DFT results

crystal  symmetry  functional  result
GaNSc2Y  P4/mmm  DFT (r2SCAN)  shear modulus 83.5 GPa; Young's modulus E 199 GPa; ν 0.19; D_calc 4.78 g/cc; bulk modulus B 109 GPa; Ranganathan–Ostoja-Starzewski anisotropy index 0.10
Sc6Ru5Pt  Cmmm  DFT (r2SCAN)  ε″ (interband, 3 eV) 12; ε″ (interband, 5 eV) 12
In6YZn  P4/mmm  DFT (r2SCAN)  DOS(E_F) 0.46 per eV per atom
PdTa4  Fmmm  DFT (r2SCAN)  calculated band gap with SOC 0.00 eV